Relaxed structures from a DFT study of an Al vacancy near the interface of pseudomorphic Al0.5Ga0.5N on GaN(0001)

They can include metastable forms and reference structures, such as a clean host or a free molecule. Learned potentials proposed many of the starting structures, and made any amorphous part.

A periodic cell (Al39Ga120N160, charge -1), relaxed in r2SCAN:
319
Lattice="12.7344 0 0 0 11.0283 0 0 0 25.6158" pbc="T T T"
N 0.015 1.845 0.718
N 3.192 1.842 0.675
N 6.382 1.843 0.729
N 9.566 1.841 0.674
N 1.597 4.601 0.674
N 4.787 4.603 0.729
N 7.971 4.599 0.683
N 11.158 4.602 0.719
N 0.008 7.363 0.671
N 3.193 7.362 0.724
N 6.376 7.356 0.684
N 9.565 7.36 0.723
N 1.603 10.119 0.719
N 4.782 10.112 0.677
N 7.974 10.115 0.727
N 11.155 10.116 0.666
Ga 4.779 0.92 1.338
Ga 11.151 0.92 1.339
Ga 3.185 3.678 1.338
Ga 9.559 3.677 1.338
Ga 1.593 6.437 1.337
Ga 7.965 6.436 1.34
Ga 11.16 6.442 1.348
Ga 0.004 9.196 1.338
Ga 6.37 9.193 1.341
Ga 9.571 9.2 1.349
Ga 1.608 0.928 1.352
Ga 7.978 0.928 1.352
Ga 0.016 3.684 1.351
Ga 6.382 3.684 1.353
Ga 4.788 6.443 1.354
Ga 3.197 9.2 1.353
N 1.592 0.919 3.303
N 4.77 0.916 3.295
N 7.961 0.92 3.303
N 11.142 0.916 3.296
N 0.001 3.674 3.303
N 3.178 3.673 3.294
N 6.367 3.676 3.304
N 9.55 3.673 3.295
N 1.587 6.431 3.295
N 4.774 6.434 3.305
N 7.956 6.432 3.296
N 11.145 6.433 3.302
N 3.182 9.192 3.304
N 6.362 9.19 3.297
N 9.555 9.192 3.302
N 12.732 9.19 3.295
Ga -0.001 1.835 3.943
Ga 3.181 1.837 3.946
Ga 6.362 1.835 3.939
Ga 9.552 1.836 3.944
Ga 1.59 4.592 3.945
Ga 4.769 4.592 3.94
Ga 7.957 4.594 3.94
Ga 11.142 4.592 3.939
Ga -0.001 7.353 3.943
Ga 3.179 7.352 3.941
Ga 6.365 7.351 3.942
Ga 9.548 7.35 3.936
Ga 1.589 10.109 3.944
Ga 4.772 10.109 3.948
Ga 7.956 10.107 3.936
Ga 11.143 10.109 3.948
N 3.168 1.828 5.895
N 6.349 1.828 5.891
N 9.54 1.828 5.896
N 12.724 1.828 5.896
N 1.579 4.583 5.897
N 4.758 4.585 5.892
N 7.945 4.587 5.89
N 11.132 4.585 5.893
N 3.169 7.347 5.893
N 6.353 7.344 5.892
N 9.536 7.344 5.889
N 12.722 7.348 5.895
N 1.578 10.105 5.897
N 4.758 10.102 5.9
N 7.944 10.1 5.888
N 11.132 10.103 5.902
Ga 4.755 0.913 6.548
Ga 7.94 0.909 6.534
Ga 11.133 0.914 6.547
Ga 3.17 3.661 6.548
Ga 6.35 3.666 6.535
Ga 9.534 3.668 6.533
Ga 12.721 3.662 6.545
Ga 1.579 6.423 6.534
Ga 4.759 6.422 6.537
Ga 7.942 6.424 6.534
Ga 11.128 6.425 6.531
Ga 3.164 9.183 6.55
Ga 6.351 9.181 6.536
Ga 9.533 9.182 6.533
Ga 12.726 9.185 6.547
Ga 1.579 0.911 6.554
N 1.569 0.905 8.506
N 4.739 0.908 8.495
N 7.927 0.903 8.483
N 11.124 0.911 8.501
N 3.159 3.649 8.494
N 6.34 3.66 8.481
N 9.52 3.663 8.48
N 12.708 3.65 8.499
N 1.569 6.415 8.479
N 4.748 6.415 8.485
N 7.93 6.418 8.483
N 11.115 6.418 8.482
N 3.149 9.177 8.503
N 6.34 9.174 8.483
N 9.52 9.176 8.484
N 12.718 9.181 8.501
Ga 6.331 1.823 9.14
Ga 9.516 1.825 9.122
Ga 1.573 4.576 9.133
Ga 4.746 4.573 9.141
Ga 7.925 4.578 9.129
Ga 11.112 4.577 9.122
Ga 3.157 7.331 9.134
Ga 6.337 7.337 9.132
Ga 9.519 7.335 9.124
Ga 12.713 7.332 9.12
Ga 4.75 10.098 9.137
Ga 7.924 10.096 9.133
Ga 11.113 10.093 9.12
Ga 3.152 1.819 9.188
Ga 12.723 1.814 9.175
Ga 1.568 10.11 9.177
N 3.139 1.811 11.136
N 6.321 1.821 11.077
N 9.501 1.822 11.066
N 12.718 1.803 11.145
N 1.558 4.574 11.065
N 4.742 4.565 11.077
N 7.919 4.575 11.079
N 11.093 4.574 11.072
N 3.148 7.314 11.084
N 6.332 7.33 11.079
N 9.507 7.331 11.077
N 12.7 7.323 11.063
N 1.556 10.111 11.147
N 4.743 10.086 11.069
N 7.911 10.092 11.085
N 11.096 10.086 11.065
Ga 7.898 0.907 11.729
Ga 11.082 0.894 11.699
Ga 6.32 3.647 11.732
Ga 9.503 3.654 11.719
Ga 12.704 3.674 11.697
Ga 1.556 6.397 11.732
Ga 4.744 6.39 11.732
Ga 7.914 6.407 11.724
Ga 11.102 6.413 11.701
Ga 3.17 9.157 11.704
Ga 6.316 9.169 11.739
Ga 9.501 9.171 11.708
Ga 12.682 9.158 11.698
Ga 4.73 0.898 11.814
Ga 3.149 3.647 11.811
Ga 1.6 0.922 11.914
N 12.699 3.712 13.644
N 3.198 9.138 13.649
N 12.591 9.092 13.649
N 4.846 0.762 13.673
N 7.942 0.921 13.677
N 10.98 0.867 13.651
N 9.467 3.636 13.687
N 6.354 3.663 13.686
N 3.095 3.823 13.669
N 1.488 6.42 13.694
N 4.798 6.424 13.681
N 7.895 6.376 13.691
N 11.106 6.423 13.654
N 6.315 9.105 13.702
N 9.521 9.181 13.66
N 1.401 0.807 13.901
Ga 12.543 1.869 14.178
Ga 1.524 9.922 14.178
Al 11.078 10.085 14.238
Ga 6.258 1.791 14.288
Al 9.464 1.819 14.26
Ga 4.694 4.529 14.288
Al 1.57 4.575 14.258
Al 7.9 4.56 14.27
Ga 11.079 4.585 14.269
Ga 3.16 7.285 14.263
Al 6.339 7.311 14.272
Ga 9.499 7.333 14.272
Al 12.662 7.307 14.256
Al 4.75 10.091 14.261
Ga 7.898 10.098 14.268
Al 1.499 0.863 15.886
N 11.074 10.077 16.138
N 9.455 1.808 16.163
N 12.649 1.872 16.152
N 1.522 4.551 16.174
N 7.878 4.55 16.175
N 11.126 4.607 16.235
N 3.192 7.328 16.237
N 6.305 7.296 16.176
N 12.66 7.305 16.158
N 9.547 7.356 16.24
N 1.582 10.019 16.152
N 4.71 10.063 16.179
N 7.953 10.111 16.243
N 6.294 1.821 16.285
N 4.731 4.537 16.284
Al 7.908 0.906 16.8
Ga 11.091 0.903 16.763
Al 6.321 3.646 16.82
Ga 9.506 3.658 16.797
Al 12.7 3.667 16.763
Ga 1.555 6.414 16.789
Al 4.749 6.392 16.802
Ga 7.926 6.406 16.806
Al 11.114 6.425 16.797
Al 3.162 9.16 16.763
Ga 6.335 9.157 16.802
Al 9.526 9.184 16.787
Ga 12.694 9.169 16.762
Ga 4.704 0.833 16.914
Ga 3.079 3.654 16.911
N 2.752 1.586 17.041
N 1.9 1.097 18.507
N 8.042 0.942 18.699
N 11.172 0.92 18.731
N 0.06 3.738 18.665
N 6.424 3.705 18.721
N 4.831 6.477 18.702
N 11.191 6.474 18.695
N 0.009 9.215 18.73
N 3.266 9.216 18.667
N 9.612 9.222 18.687
N 9.538 3.665 18.765
N 1.568 6.441 18.761
N 7.943 6.418 18.773
N 6.365 9.172 18.773
N 4.848 0.895 18.86
N 3.196 3.748 18.858
Ga 0.088 1.889 19.199
Ga 1.677 10.158 19.2
Al 9.593 1.845 19.318
Al 7.977 4.6 19.337
Ga 11.165 4.616 19.319
Al 0.015 7.381 19.314
Ga 3.206 7.368 19.322
Al 6.386 7.359 19.334
Ga 9.571 7.37 19.327
Ga 7.993 10.119 19.329
Al 11.172 10.128 19.304
Al 3.338 1.926 19.365
Ga 6.452 1.854 19.363
Al 1.604 4.634 19.35
Ga 4.831 4.648 19.364
Al 4.816 10.102 19.355
N 3.203 1.848 21.241
N 9.559 1.829 21.215
N 0.099 1.867 21.201
N 1.575 4.604 21.238
N 7.954 4.587 21.233
N 6.358 7.344 21.231
N 12.722 7.361 21.21
N 4.774 10.092 21.243
N 11.135 10.106 21.2
N 1.663 10.18 21.202
N 6.448 1.875 21.324
N 4.845 4.64 21.326
N 11.203 4.627 21.285
N 3.235 7.39 21.29
N 9.606 7.385 21.293
N 8.02 10.14 21.296
Al 1.643 0.949 21.837
Ga 11.188 0.932 21.822
Al 0.034 3.688 21.838
Ga 0.03 9.221 21.82
Al 3.208 9.216 21.842
Ga 4.814 0.923 21.869
Al 8.008 0.932 21.87
Ga 3.204 3.705 21.868
Al 6.405 3.696 21.882
Ga 9.572 3.683 21.858
Ga 7.976 6.441 21.865
Ga 1.6 6.456 21.861
Al 4.803 6.46 21.875
Al 11.173 6.454 21.853
Ga 6.393 9.193 21.871
Al 9.586 9.208 21.855
N 1.651 0.953 23.736
N 0.056 3.699 23.739
N 3.23 9.229 23.742
N 4.767 0.91 23.827
N 8.026 0.949 23.764
N 11.142 0.914 23.792
N 3.169 3.672 23.826
N 6.426 3.71 23.774
N 9.54 3.667 23.819
N 1.574 6.428 23.82
N 7.946 6.425 23.826
N 4.828 6.473 23.768
N 11.201 6.465 23.75
N 6.356 9.181 23.829
N 9.613 9.223 23.752
N 12.729 9.189 23.791
Ga 0.03 1.85 24.383
Al 3.203 1.849 24.392
Al 9.579 1.846 24.391
Ga 6.399 1.85 24.394
Al 1.604 4.604 24.391
Ga 4.8 4.613 24.395
Al 7.98 4.604 24.403
Ga 11.171 4.607 24.381
Al 0.016 7.369 24.387
Ga 3.202 7.373 24.389
Al 6.384 7.362 24.404
Ga 9.578 7.366 24.387
Ga 1.615 10.129 24.384
Al 4.79 10.117 24.394
Ga 7.989 10.121 24.393
Al 11.167 10.122 24.38

A periodic cell (Al39Ga120N160, charge +1), relaxed in r2SCAN:
319
Lattice="12.7344 0 0 0 11.0283 0 0 0 25.6158" pbc="T T T"
N 0.002 1.84 0.728
N 3.182 1.839 0.684
N 6.368 1.84 0.728
N 9.549 1.838 0.682
N 1.59 4.596 0.682
N 4.776 4.597 0.729
N 7.957 4.595 0.682
N 11.145 4.597 0.728
N -0.001 7.353 0.682
N 3.185 7.355 0.729
N 6.364 7.353 0.682
N 9.553 7.355 0.727
N 1.593 10.112 0.728
N 4.773 10.11 0.683
N 7.96 10.112 0.728
N 11.141 10.11 0.682
Ga 4.769 0.917 1.345
Ga 11.137 0.917 1.344
Ga 3.178 3.674 1.346
Ga 9.545 3.674 1.343
Ga 1.586 6.431 1.345
Ga 7.953 6.431 1.343
Ga 6.361 9.189 1.344
Ga 12.729 9.188 1.344
Ga 1.597 0.923 1.357
Ga 7.964 0.923 1.356
Ga 0.005 3.681 1.356
Ga 6.372 3.681 1.357
Ga 4.78 6.438 1.357
Ga 11.148 6.438 1.355
Ga 3.188 9.195 1.357
Ga 9.556 9.195 1.355
N 1.59 0.92 3.309
N 4.769 0.918 3.301
N 7.956 0.92 3.308
N 11.137 0.918 3.3
N -0.001 3.676 3.308
N 3.178 3.674 3.301
N 6.364 3.676 3.308
N 9.545 3.675 3.3
N 1.587 6.431 3.301
N 4.773 6.433 3.309
N 7.953 6.432 3.299
N 11.141 6.434 3.307
N 3.182 9.191 3.309
N 6.36 9.189 3.3
N 9.549 9.191 3.307
N 12.729 9.189 3.301
Ga 3.181 1.838 3.944
Ga 6.361 1.837 3.94
Ga 9.547 1.838 3.94
Ga 12.73 1.837 3.939
Ga 1.59 4.594 3.944
Ga 4.77 4.594 3.941
Ga 7.955 4.595 3.94
Ga 11.139 4.594 3.937
Ga 3.179 7.352 3.939
Ga 6.364 7.352 3.941
Ga 9.546 7.351 3.935
Ga 12.732 7.352 3.941
Ga 1.587 10.108 3.939
Ga 4.772 10.111 3.944
Ga 7.953 10.108 3.937
Ga 11.139 10.109 3.94
N 3.176 1.836 5.899
N 6.356 1.835 5.898
N 9.543 1.836 5.896
N 12.728 1.835 5.897
N 1.588 4.591 5.901
N 4.766 4.591 5.899
N 7.952 4.593 5.895
N 11.137 4.592 5.894
N 9.544 7.349 5.892
N 12.729 7.35 5.897
N 3.177 7.351 5.897
N 6.359 7.351 5.897
N 1.585 10.108 5.898
N 4.767 10.11 5.901
N 7.95 10.107 5.894
N 11.136 10.107 5.897
Ga 1.586 0.917 6.532
Ga 4.764 0.919 6.54
Ga 7.948 0.917 6.528
Ga 11.135 0.917 6.527
Ga 3.178 3.669 6.54
Ga 6.359 3.674 6.531
Ga 9.544 3.675 6.526
Ga 12.728 3.673 6.53
Ga 1.587 6.43 6.53
Ga 4.768 6.429 6.531
Ga 7.952 6.431 6.526
Ga 11.135 6.43 6.525
Ga 3.176 9.188 6.533
Ga 6.359 9.189 6.53
Ga 9.541 9.187 6.525
Ga 12.728 9.188 6.527
N 1.582 0.915 8.496
N 4.755 0.921 8.501
N 7.943 0.916 8.488
N 11.132 0.916 8.486
N 3.175 3.661 8.501
N 6.357 3.673 8.489
N 9.542 3.674 8.483
N 12.728 3.669 8.493
N 1.585 6.427 8.487
N 4.764 6.427 8.491
N 7.949 6.43 8.483
N 11.133 6.428 8.485
N 3.172 9.188 8.495
N 6.354 9.189 8.487
N 9.537 9.186 8.484
N 12.725 9.186 8.487
Ga 6.351 1.836 9.127
Ga 9.537 1.836 9.109
Ga 12.724 1.83 9.116
Ga 1.589 4.589 9.124
Ga 4.764 4.588 9.128
Ga 7.95 4.593 9.113
Ga 11.133 4.589 9.115
Ga 3.174 7.348 9.121
Ga 6.358 7.35 9.115
Ga 9.54 7.347 9.113
Ga 12.727 7.345 9.11
Ga 1.579 10.107 9.117
Ga 4.766 10.111 9.126
Ga 7.945 10.106 9.117
Ga 11.129 10.104 9.108
Ga 3.165 1.83 9.154
N 3.14 1.816 11.142
N 6.343 1.837 11.084
N 9.536 1.837 11.067
N 12.714 1.825 11.09
N 1.59 4.587 11.078
N 4.761 4.584 11.085
N 7.955 4.594 11.071
N 11.135 4.585 11.078
N 3.171 7.349 11.085
N 9.541 7.345 11.075
N 12.726 7.343 11.068
N 6.361 7.35 11.072
N 1.569 10.1 11.092
N 4.764 10.114 11.08
N 7.943 10.107 11.079
N 11.127 10.103 11.065
Ga 7.941 0.92 11.7
Ga 11.112 0.907 11.698
Ga 0 3.674 11.694
Ga 6.361 3.676 11.701
Ga 9.54 3.671 11.704
Ga 1.582 6.423 11.709
Ga 4.769 6.428 11.702
Ga 7.948 6.428 11.706
Ga 11.134 6.425 11.695
Ga 3.18 9.191 11.697
Ga 6.351 9.188 11.71
Ga 9.534 9.184 11.694
Ga 12.706 9.173 11.698
Ga 1.55 0.896 11.751
Ga 4.749 0.923 11.772
Ga 3.175 3.657 11.771
N 4.882 0.835 13.684
N 8.014 0.943 13.657
N 11.101 0.889 13.669
N 0.054 3.65 13.657
N 6.412 3.708 13.663
N 9.527 3.658 13.677
N 3.164 3.82 13.681
N 1.54 6.434 13.681
N 7.932 6.412 13.678
N 11.175 6.435 13.655
N 4.81 6.488 13.66
N 3.182 9.25 13.66
N 6.341 9.16 13.683
N 9.571 9.199 13.653
N 12.675 9.168 13.669
Ga 0.049 1.759 14.19
Al 9.56 1.845 14.247
Ga 6.378 1.851 14.248
Al 1.593 4.606 14.243
Ga 4.787 4.612 14.247
Al 6.379 7.355 14.248
Al 12.723 7.355 14.246
Al 4.781 10.107 14.245
Al 11.122 10.103 14.242
Ga 1.541 10.184 14.191
Al 7.97 4.598 14.253
Ga 11.154 4.574 14.259
Ga 9.552 7.345 14.262
Ga 3.169 7.366 14.253
Ga 7.953 10.117 14.255
N 3.105 1.791 14.748
N 3.195 1.842 15.947
N 9.534 1.831 16.148
N 12.698 7.338 16.148
N 11.108 10.094 16.144
N 0.049 1.851 16.18
N 6.426 1.873 16.231
N 1.557 4.587 16.153
N 4.831 4.634 16.231
N 7.939 4.58 16.156
N 11.185 4.611 16.224
N 6.351 7.338 16.153
N 3.215 7.38 16.224
N 9.587 7.371 16.227
N 1.621 10.142 16.181
N 4.748 10.085 16.155
N 7.994 10.135 16.227
Al 1.455 0.84 16.826
Ga 4.97 0.817 16.842
Al 8.002 0.925 16.791
Ga 11.126 0.913 16.781
Al 0.005 3.678 16.78
Al 6.394 3.694 16.803
Ga 9.554 3.681 16.799
Ga 3.191 3.898 16.841
Ga 7.966 6.43 16.801
Al 11.146 6.434 16.79
Ga 1.575 6.465 16.797
Al 4.798 6.472 16.79
Al 3.186 9.198 16.779
Ga 6.391 9.169 16.8
Al 9.557 9.191 16.789
Ga 12.709 9.178 16.781
N 4.749 0.909 18.739
N 8.004 0.945 18.684
N 11.126 0.907 18.741
N 1.647 0.951 18.66
N 0.042 3.694 18.673
N 3.16 3.66 18.738
N 6.412 3.704 18.692
N 4.815 6.462 18.684
N 11.184 6.457 18.683
N 3.218 9.218 18.673
N 9.593 9.216 18.683
N 12.713 9.181 18.741
N 9.527 3.662 18.757
N 1.564 6.418 18.752
N 7.934 6.421 18.759
N 6.34 9.178 18.756
Al 3.19 1.842 19.329
Al 9.558 1.842 19.33
Ga 0.004 1.857 19.339
Ga 6.402 1.86 19.345
Al 1.576 4.6 19.334
Ga 4.809 4.615 19.345
Al 7.969 4.602 19.336
Ga 11.155 4.606 19.331
Ga 3.195 7.361 19.332
Al 6.372 7.355 19.335
Ga 9.566 7.362 19.333
Al 12.732 7.355 19.328
Ga 1.607 10.104 19.338
Al 4.772 10.096 19.335
Ga 7.977 10.118 19.335
Al 11.144 10.111 19.325
N 3.154 1.822 21.206
N 9.523 1.82 21.217
N 1.562 4.577 21.215
N 7.929 4.578 21.222
N 6.335 7.336 21.221
N 12.704 7.338 21.216
N 4.742 10.095 21.216
N 11.113 10.093 21.214
N 0.041 1.859 21.285
N 6.403 1.86 21.291
N 4.81 4.617 21.291
N 11.182 4.616 21.287
N 3.219 7.377 21.286
N 9.588 7.374 21.289
N 1.628 10.135 21.284
N 7.995 10.132 21.289
Al 1.603 0.927 21.87
Ga 4.771 0.917 21.871
Al 7.972 0.924 21.869
Ga 11.138 0.915 21.869
Al 0.009 3.683 21.87
Ga 3.178 3.676 21.871
Al 6.379 3.685 21.872
Ga 9.549 3.674 21.868
Ga 1.586 6.434 21.867
Al 4.784 6.444 21.87
Ga 7.956 6.433 21.869
Al 11.152 6.44 21.866
Al 3.192 9.197 21.87
Ga 6.364 9.189 21.869
Al 9.561 9.196 21.866
Ga 12.727 9.189 21.868
N 1.632 0.943 23.756
N 4.742 0.903 23.82
N 7.998 0.944 23.758
N 11.113 0.902 23.82
N 0.04 3.699 23.757
N 3.152 3.658 23.82
N 6.405 3.7 23.759
N 9.52 3.659 23.821
N 1.56 6.415 23.819
N 7.927 6.417 23.822
N 4.813 6.457 23.759
N 11.182 6.457 23.757
N 3.221 9.214 23.757
N 6.334 9.174 23.82
N 9.59 9.215 23.757
N 12.704 9.174 23.819
Ga 0.008 1.844 24.398
Al 3.183 1.839 24.407
Ga 6.376 1.844 24.398
Al 9.551 1.839 24.404
Al 1.591 4.596 24.405
Ga 4.783 4.601 24.399
Al 7.959 4.596 24.404
Ga 11.15 4.601 24.397
Al -0.001 7.353 24.403
Ga 3.19 7.358 24.398
Al 6.366 7.353 24.404
Ga 9.559 7.358 24.396
Ga 1.599 10.115 24.398
Al 4.774 10.11 24.405
Ga 7.967 10.115 24.397
Al 11.142 10.11 24.404

A periodic cell (Al39Ga120N160, charge +1), relaxed in r2SCAN:
319
Lattice="12.7344 0 0 0 11.0283 0 0 0 25.6158" pbc="T T T"
N 0.002 1.841 0.728
N 3.181 1.839 0.682
N 6.367 1.84 0.726
N 9.548 1.838 0.681
N 1.589 4.596 0.682
N 4.775 4.598 0.726
N 7.954 4.595 0.68
N 11.144 4.597 0.728
N 3.184 7.356 0.726
N 6.362 7.353 0.679
N 9.551 7.354 0.728
N 12.733 7.354 0.684
N 1.594 10.112 0.728
N 4.771 10.11 0.681
N 7.959 10.112 0.726
N 11.141 10.11 0.682
Ga 4.769 0.917 1.341
Ga 11.137 0.918 1.34
Ga 3.177 3.675 1.342
Ga 9.544 3.674 1.339
Ga 1.587 6.431 1.342
Ga 7.952 6.431 1.338
Ga 6.361 9.188 1.339
Ga 12.73 9.189 1.342
Ga 1.597 0.923 1.354
Ga 7.963 0.923 1.351
Ga 0.005 3.68 1.354
Ga 6.37 3.68 1.352
Ga 4.779 6.438 1.353
Ga 11.148 6.438 1.352
Ga 3.188 9.194 1.354
Ga 9.556 9.195 1.351
N 1.602 0.918 3.311
N 4.781 0.915 3.303
N 7.969 0.918 3.308
N 11.151 0.917 3.302
N 0.011 3.675 3.311
N 3.188 3.672 3.303
N 6.374 3.675 3.308
N 9.557 3.673 3.301
N 1.598 6.429 3.306
N 4.782 6.431 3.311
N 7.963 6.43 3.3
N 11.154 6.432 3.31
N 0.008 9.188 3.304
N 3.192 9.188 3.312
N 6.372 9.186 3.301
N 9.562 9.19 3.308
Ga 0.01 1.836 3.941
Ga 3.193 1.836 3.942
Ga 6.375 1.835 3.935
Ga 9.562 1.836 3.938
Ga 1.602 4.593 3.946
Ga 4.78 4.591 3.939
Ga 7.967 4.593 3.938
Ga 11.151 4.592 3.937
Ga 3.19 7.35 3.943
Ga 6.374 7.349 3.939
Ga 9.558 7.349 3.933
Ga 0.011 7.351 3.943
Ga 1.601 10.108 3.942
Ga 4.784 10.106 3.941
Ga 7.966 10.105 3.934
Ga 11.154 10.108 3.941
N 0.023 1.833 5.906
N 3.202 1.832 5.904
N 6.384 1.832 5.898
N 9.573 1.831 5.899
N 1.61 4.588 5.91
N 4.785 4.586 5.903
N 7.972 4.588 5.898
N 11.161 4.589 5.901
N 0.019 7.349 5.906
N 3.197 7.348 5.909
N 6.379 7.344 5.901
N 9.566 7.346 5.895
N 1.611 10.108 5.908
N 4.79 10.102 5.903
N 7.974 10.101 5.896
N 11.164 10.105 5.903
Ga 1.615 0.916 6.544
Ga 4.795 0.912 6.528
Ga 7.979 0.912 6.524
Ga 11.166 0.915 6.533
Ga 0.017 3.67 6.54
Ga 3.199 3.664 6.542
Ga 6.379 3.67 6.531
Ga 9.567 3.671 6.525
Ga 1.607 6.424 6.54
Ga 4.788 6.423 6.534
Ga 7.975 6.427 6.524
Ga 11.159 6.429 6.528
Ga 0.022 9.187 6.538
Ga 3.2 9.187 6.542
Ga 6.383 9.182 6.529
Ga 9.569 9.184 6.524
N 1.632 0.92 8.517
N 4.808 0.905 8.488
N 7.99 0.908 8.486
N 11.182 0.915 8.498
N 3.202 3.65 8.512
N 0.024 3.667 8.51
N 6.379 3.667 8.498
N 9.572 3.67 8.485
N 1.613 6.416 8.506
N 4.789 6.413 8.502
N 7.979 6.423 8.484
N 11.166 6.429 8.492
N 0.035 9.188 8.505
N 3.206 9.188 8.515
N 6.388 9.176 8.492
N 9.58 9.182 8.486
Ga 0.037 1.83 9.144
Ga 6.396 1.822 9.115
Ga 9.584 1.832 9.11
Ga 1.62 4.578 9.141
Ga 4.784 4.575 9.137
Ga 7.978 4.585 9.11
Ga 11.16 4.59 9.118
Ga 0.024 7.347 9.124
Ga 3.202 7.343 9.126
Ga 6.386 7.335 9.113
Ga 9.569 7.343 9.114
Ga 1.617 10.116 9.146
Ga 4.808 10.108 9.13
Ga 7.985 10.096 9.109
Ga 11.17 10.103 9.119
Ga 3.239 1.814 9.152
N 0.064 1.829 11.126
N 3.297 1.787 11.14
N 6.421 1.82 11.069
N 9.603 1.832 11.068
N 1.631 4.565 11.12
N 4.762 4.556 11.119
N 7.975 4.58 11.07
N 11.156 4.594 11.081
N 3.198 7.344 11.093
N 6.38 7.318 11.074
N 9.564 7.34 11.077
N 0.03 7.355 11.089
N 1.625 10.143 11.133
N 4.822 10.1 11.099
N 7.989 10.086 11.07
N 11.177 10.105 11.08
Ga 8.016 0.9 11.684
Ga 11.183 0.912 11.718
Ga 0.005 3.68 11.717
Ga 6.386 3.656 11.69
Ga 9.565 3.666 11.707
Ga 1.611 6.418 11.72
Ga 4.784 6.405 11.707
Ga 7.976 6.412 11.709
Ga 11.161 6.436 11.703
Ga 0.033 9.198 11.722
Ga 3.217 9.189 11.694
Ga 6.407 9.153 11.695
Ga 9.584 9.178 11.698
Ga 1.686 0.961 11.763
Ga 3.193 3.594 11.767
Ga 4.898 0.881 11.857
N 8.036 0.904 13.634
N 6.365 3.628 13.646
N 11.146 0.91 13.687
N 9.506 3.651 13.675
N 12.707 3.731 13.668
N 1.57 6.403 13.691
N 4.778 6.376 13.668
N 7.928 6.378 13.677
N 11.182 6.478 13.658
N 6.38 9.106 13.664
N 0.032 9.23 13.695
N 3.249 9.235 13.651
N 9.616 9.199 13.652
N 1.75 1.17 13.812
N 3.011 3.456 13.817
Ga 6.319 1.717 14.153
Al 4.85 10.033 14.224
Al 9.556 1.836 14.257
N 2.988 1.936 14.348
Ga 12.701 1.914 14.315
Ga 4.754 4.497 14.292
Al 1.504 4.594 14.307
Al 7.935 4.556 14.254
Ga 11.098 4.627 14.281
Ga 3.187 7.34 14.278
Al 6.366 7.29 14.258
Ga 9.546 7.348 14.272
Al 0.011 7.379 14.264
Ga 7.993 10.087 14.257
Al 11.164 10.121 14.267
Ga 1.665 10.166 14.302
N 3.007 1.896 15.903
N 6.344 1.842 16.142
N 9.482 1.826 16.148
N 7.89 4.571 16.145
N 6.309 7.331 16.147
N 4.724 10.114 16.095
N 1.493 4.613 16.179
N 4.766 4.606 16.225
N 11.128 4.633 16.235
N 3.195 7.386 16.226
N 9.555 7.375 16.227
N 12.68 7.357 16.154
N 7.973 10.125 16.212
N 11.092 10.102 16.157
N 1.609 10.152 16.232
N 12.695 1.889 16.252
Ga 4.716 0.942 16.691
Al 1.513 0.945 16.752
Al 7.924 0.921 16.764
Ga 11.082 0.921 16.814
Ga 3.113 3.719 16.762
Al 6.34 3.666 16.767
Ga 9.508 3.677 16.803
Al 12.681 3.707 16.825
Al 4.758 6.44 16.792
Ga 7.93 6.425 16.798
Ga 1.554 6.463 16.815
Al 11.121 6.454 16.802
Al 3.173 9.209 16.785
Ga 6.352 9.189 16.785
Al 9.537 9.197 16.795
Ga 12.703 9.202 16.805
N 1.61 0.966 18.638
N 4.687 0.923 18.666
N 7.958 0.949 18.66
N 0.001 3.714 18.703
N 3.118 3.657 18.713
N 6.375 3.695 18.659
N 4.787 6.457 18.679
N 11.157 6.469 18.692
N 3.201 9.223 18.668
N 6.308 9.184 18.735
N 9.564 9.22 18.685
N 11.081 0.909 18.763
N 9.491 3.666 18.756
N 1.54 6.431 18.762
N 7.903 6.42 18.752
N 12.686 9.188 18.756
Al 3.149 1.849 19.314
Ga 6.337 1.846 19.302
Al 9.512 1.844 19.326
Ga 12.715 1.856 19.327
Al 1.56 4.605 19.326
Ga 4.759 4.6 19.312
Al 7.925 4.596 19.323
Ga 11.116 4.616 19.342
Ga 3.175 7.369 19.331
Al 6.339 7.358 19.322
Ga 9.534 7.366 19.334
Al 12.709 7.364 19.338
Ga 1.585 10.133 19.316
Al 4.746 10.127 19.3
Ga 7.943 10.125 19.322
Al 11.115 10.116 19.334
N 3.13 1.826 21.2
N 9.492 1.824 21.215
N 1.543 4.582 21.213
N 7.9 4.58 21.212
N 6.313 7.342 21.211
N 12.683 7.341 21.224
N 4.723 10.107 21.193
N 11.091 10.095 21.221
N 0.016 1.862 21.282
N 6.372 1.859 21.264
N 4.786 4.617 21.271
N 11.153 4.622 21.296
N 3.201 7.382 21.285
N 9.563 7.377 21.29
N 1.61 10.142 21.274
N 7.972 10.135 21.279
Al 1.581 0.931 21.861
Ga 4.747 0.923 21.859
Al 7.942 0.928 21.857
Ga 11.115 0.921 21.861
Ga 3.158 3.678 21.861
Al 6.351 3.682 21.854
Ga 9.52 3.677 21.864
Al 12.723 3.687 21.862
Ga 1.569 6.437 21.863
Al 4.764 6.442 21.857
Ga 7.931 6.434 21.861
Al 11.13 6.445 21.869
Al 3.175 9.206 21.854
Ga 6.339 9.195 21.854
Al 9.538 9.2 21.864
Ga 12.713 9.196 21.863
N 6.391 3.699 23.749
N 3.212 9.218 23.749
N 1.62 0.946 23.753
N 4.73 0.904 23.814
N 7.982 0.945 23.751
N 11.099 0.905 23.818
N 0.027 3.702 23.755
N 3.14 3.659 23.816
N 9.505 3.661 23.82
N 1.55 6.418 23.819
N 7.914 6.417 23.818
N 4.802 6.457 23.751
N 11.169 6.46 23.761
N 6.321 9.176 23.812
N 9.576 9.217 23.757
N 12.694 9.177 23.819
Al 3.172 1.841 24.4
Ga 6.362 1.846 24.391
Al 9.537 1.84 24.398
Ga 12.731 1.846 24.392
Al 1.581 4.598 24.399
Ga 4.771 4.602 24.39
Al 7.945 4.597 24.397
Ga 11.139 4.602 24.392
Ga 3.181 7.361 24.389
Al 6.354 7.355 24.396
Ga 9.546 7.36 24.392
Al 12.725 7.356 24.4
Ga 1.59 10.118 24.392
Al 4.763 10.112 24.398
Ga 7.953 10.117 24.389
Al 11.132 10.113 24.399
